First-principles data

Formula, System, Functional, Remark, Electronic energy of the second intermediate (adduct) relative to the isolated reactants [kJ mol⁻¹]
Si–O bond-breaking reaction of the SiO₂ model cluster Si(OH)F₂-OSiH₃ with HF and H₃PO₄ in water, "3 further explicit waters, etchant at 1 mol/L, its parts already together, associative path", ωB97M-V/SMD//B3LYP-D4, this method missed its lab check, -35.7